## clean Cu(111) surface, reaction Ru(EtCp)2 → C14H17Ru* + H* (by C-H scission; Ru(EtCp)2 = bis(ethylcyclopentadienyl)ruthenium) at a full inhibitor layer of butylphosphonic acid (bound by BuPO3H2 → PC4H10O3* + ½ H2; 5.4 per nm²), less one molecule per cell,, 1.48 nm² supercell, gas pressure 10 Pa
transition-state theory on rev-vdW-DF2//r²SCAN+rVV10 results
remark: not checked against measurements; an unconfirmed saddle; the inhibitors move aside, over an unknown barrier; the reference layer relaxed to a lower form; with estimated vibrations
log10[k(250 °C)/s⁻¹] for the adsorbed precursor state reacting: -13.2

## a-HfO2 with a surface OH coverage of 6.7 per nm², reaction O-[C6H12BO2]* + Hf(NMe2)4 → O-Hf(NMe2)3* + [C6H12BO2]NMe2 (Hf(NMe2)4 = tetrakis(dimethylamido)hafnium) at a full inhibitor layer of pinacolborane (bound by HBpin + H* → BC6H12O2* + H2; 3.3 per nm²), 1.19 nm² supercell, gas pressure 10 Pa
transition-state theory on HSE06-D3(BJ)//r²SCAN+rVV10 results
remark: not checked against measurements; from a constrained structure, not a true saddle; one patch of a glass that a learned potential made; with estimated vibrations
log10[k(250 °C)/s⁻¹] for the adsorbed precursor state reacting: -61.0

## a-SiO2 with a surface OH coverage of 4.1 per nm², reaction O-[C3H9Si]* + AlHMe2 → O-AlHMe* + [C3H9Si]Me (AlHMe2 = hydridodimethylaluminium) at a full inhibitor layer of (dimethylamino)trimethylsilane (bound by SiMe3(NMe2) + H* → SiC3H9* + C2H7N; 2.8 per nm²), less one molecule per cell,, 1.45 nm² supercell, gas pressure 10 Pa
transition-state theory on rev-vdW-DF2//r²SCAN+rVV10 results
remark: not checked against measurements; one patch of a glass that a learned potential made; the slab has a lower form; with estimated vibrations
log10[k(250 °C)/s⁻¹] for the adsorbed precursor state reacting: -3.1

## distorted bare cubic TaN(100) surface, reaction [C6H6N]* + Ta(NMe2)5 → NMe2* + [C6H6N]Ta(NMe2)4* (Ta(NMe2)5 = pentakis(dimethylamido)tantalum) at a full inhibitor layer of aniline (bound by aniline → C6H6N* + ½ H2; 3.9 per nm²), less one molecule per cell,, 1.54 nm² supercell, gas pressure 10 Pa
transition-state theory on optB88-vdW//r²SCAN+rVV10 results
remark: not checked against measurements; from a constrained structure, not a true saddle; its electronic state is in doubt; the ideal slab's distortion is peculiar to this cell; with estimated vibrations
log10[k(250 °C)/s⁻¹] for the adsorbed precursor state reacting: -49.6

## bare Ru(0001), reaction Hf(MeCp)2Me2 → Hf(MeCp)Me2* + MeCp* (Hf(MeCp)2Me2 = dimethylbis(methylcyclopentadienyl)hafnium) at a full inhibitor layer of butanethiol (bound by BuSH → C4H9S* + ½ H2; 5.7 per nm²), 1.57 nm² cell, gas at 10 Pa
transition-state theory on rev-vdW-DF2//r²SCAN+rVV10 results
remark: not checked against measurements; a surface atom is drawn up, over an unknown barrier; from a constrained structure, not a true saddle; the top may be a constrained point on the way into the layer; with estimated vibrations
log10[k(250 °C)/s⁻¹] for the adsorbed precursor state reacting: -55.7

## hydroxylated m-ZrO2(-111) surface (bridging OH density 4.5 nm⁻²) with the adsorbed O-MoO2Br* formed by O-H* + MoO2Br2 → O-MoO2Br* + HBr, reaction MoO2Br* + H2 → (MoO2Br·H2)* (with its H-H bond parted), 1.33 nm² supercell, gas pressure 10 Pa
transition-state theory on rev-vdW-DF2//r²SCAN+rVV10 results
remark: not checked against measurements; with estimated vibrations
log10[k(250 °C)/s⁻¹] for the adsorbed precursor state reacting: -4.9

## amorphous Si3N4 surface with 4.3 F atoms and 4.3 NH groups per nm², reaction N-H* + Ru(PhEt)(Et-chd) → N-Ru(Et-chd)(PhEt·H)* (Ru(PhEt)(Et-chd) = (1-ethyl-1,4-cyclohexadiene)(ethylbenzene)ruthenium), 1.16 nm² supercell, gas pressure 10 Pa
transition-state theory on rev-vdW-DF2//r²SCAN+rVV10 results
remark: this method missed its lab check on sticking probabilities; a higher saddle may lie on the way; a lower path may exist; crowded by its periodic images; its edge-sharing tetrahedra may be unusually reactive; one patch of a glass that a learned potential made; the slab has a lower form; with estimated vibrations
log10[k(250 °C)/s⁻¹] for the adsorbed precursor state reacting: -7.0

## amorphous MoO3 with 4.1 OH per nm² (a model of molybdenum's native oxide), reaction MoCl5 → MoCl4* + Cl* at a full inhibitor layer of bis(dimethylamino)dimethylsilane (bound by SiMe2(NMe2)2 + H* → SiC4H12N* + C2H7N; 2.0 per nm²), less one molecule per cell,, 1.46 nm² cell, gas at 10 Pa
transition-state theory on HSE06-D3(BJ)//r²SCAN+rVV10 results
remark: not checked against measurements; its electronic state is in doubt; one patch of a glass that a learned potential made; the reference layer relaxed to a lower form; the top may be a constrained point on the way into the layer; with estimated vibrations
log10[k(400 °C)/s⁻¹] for the adsorbed precursor state reacting: 4.6

## clean W(110) surface, reaction [C4H9S]* + ZrCp(NMe2)3 → NMe2* + [C4H9S]Zr(C5H5)(NMe2)2 (ZrCp(NMe2)3 = (cyclopentadienyl)tris(dimethylamido)zirconium) at a full inhibitor layer of butanethiol (bound by BuSH → C4H9S* + ½ H2; 6.1 per nm²), 1.48 nm² supercell, gas pressure 10 Pa
transition-state theory on rev-vdW-DF2//r²SCAN+rVV10 results
remark: not checked against measurements; an inhibitor lifts off the surface, over an unknown barrier; from a constrained structure, not a true saddle; with estimated vibrations
log10[k(250 °C)/s⁻¹] for the adsorbed precursor state reacting: -77.2

## bare TiN(100), reaction HfCl4 → HfCl3* + Cl* at a full inhibitor layer of pyridine (bound by pyridine → C5H4N* + ½ H2; 4.5 per nm²), 1.78 nm² cell, gas at 10 Pa
transition-state theory on rev-vdW-DF2//r²SCAN+rVV10 results
remark: not checked against measurements; from a constrained structure, not a true saddle; other bonds change too; the inhibitors move aside, over an unknown barrier; the top may be a constrained point on the way into the layer; the top may be too high; with estimated vibrations
log10[k(250 °C)/s⁻¹] for the adsorbed precursor state reacting: -5.9
log kb (base 10, backward reaction, s⁻¹) at 250 °C: 0.7
log10 of the site-normalized forward reaction rate in s⁻¹ at 250 °C, treating the reaction as irreversible: -16.2

## Si0.5Ge0.5(100) terminated with OH on the Si atom and H on the Ge atom of every dimer, on alternate sides of the row, reaction O-[C3H9Si]* + Hf(NMe2)4 → O-Hf(NMe2)3* + [C3H9Si]NMe2 (Hf(NMe2)4 = tetrakis(dimethylamido)hafnium) at a full inhibitor layer of (dimethylamino)trimethylsilane (bound by SiMe3(NMe2) + H* → SiC3H9* + C2H7N; 3.3 per nm²), less one molecule per cell,, 1.22 nm² supercell, gas pressure 10 Pa
transition-state theory on optB88-vdW//r²SCAN+rVV10 results
remark: not checked against measurements; from a constrained structure, not a true saddle; one random arrangement of the alloy; with estimated vibrations
log10[k(250 °C)/s⁻¹] for the adsorbed precursor state reacting: -15.1

## hydroxylated (0001) face of hexagonal La2O3 at an areal OH density of 10.0 nm⁻², reaction [C6H6N]* + MoCl5 → Cl* + [C6H6N]MoCl4 at a full inhibitor layer of aniline (bound by aniline + OH* → C6H6N* + H2O; 3.3 per nm²), less one molecule per cell,, 1.20 nm² supercell, gas pressure 10 Pa
transition-state theory on rev-vdW-DF2//r²SCAN+rVV10 results
remark: not checked against measurements; the adsorbed precursor is ionized, so this holds only at about one per cell; the slab has a lower form; the surface has many forms, and lower ones may exist; with estimated vibrations
log10[k(400 °C)/s⁻¹] for the adsorbed precursor state reacting: 10.1

## clean (001) surface of C54-TiSi2, reaction [C5H4N]* + HfCl4 → Cl* + [C5H4N]HfCl3* at a full inhibitor layer of pyridine (bound by pyridine → C5H4N* + H*; 3.8 per nm²), less one molecule per cell,, 1.57 nm² supercell, gas pressure 10 Pa
transition-state theory on optB88-vdW//r²SCAN+rVV10 results
remark: not checked against measurements; a lower path may exist; from a constrained structure, not a true saddle; the slab has a lower form; the top may be a constrained point on the way into the layer; with estimated vibrations
log10[k(250 °C)/s⁻¹] for the adsorbed precursor state reacting: -5.5

## AlN(0001), with NH2 on three in four of the top Al atoms and NH3 on the rest, carrying the product of N-H* + MoOCl4 → N-MoOCl3* + HCl, reaction MoOCl3* + H2 → MoHCl3(OH)*, 1.00 nm² cell, gas at 10 Pa
transition-state theory on HSE06-D3(BJ)//r²SCAN+rVV10 results
remark: not checked against measurements; the polar slab has an unscreened field; the precursor's own reaction is doubtful; with estimated vibrations
log10[k(250 °C)/s⁻¹] for the adsorbed precursor state reacting: -9.0

## amorphous TiO2 with 4.1 OH per nm², reaction [C5H7O2]* + TiCl4 → Cl* + [C5H7O2]TiCl3* at a full inhibitor layer of acetylacetone (enol) (bound by Hacac + OH* → C5H7O2* + H2O; 2.0 per nm²), less one molecule per cell,, 1.46 nm² cell, gas at 10 Pa
transition-state theory on HSE06-D3(BJ)//r²SCAN+rVV10 results
remark: not checked against measurements; from a constrained structure, not a true saddle; one patch of a glass that a learned potential made; with estimated vibrations
log10[k(250 °C)/s⁻¹] for the adsorbed precursor state reacting: 6.1

## clean CoSi2(111) terminated by a Si-Co-Si trilayer, reaction Hf(NMe2)4 → C8H23HfN4* + H* (by C-H scission; Hf(NMe2)4 = tetrakis(dimethylamido)hafnium) at a full inhibitor layer of aniline (bound by aniline → C6H6N* + H*; 3.6 per nm²), 1.10 nm² supercell, gas pressure 10 Pa
transition-state theory on optB88-vdW//r²SCAN+rVV10 results
remark: not checked against measurements; from a constrained structure, not a true saddle; with estimated vibrations
log10[k(250 °C)/s⁻¹] for the adsorbed precursor state reacting: -31.9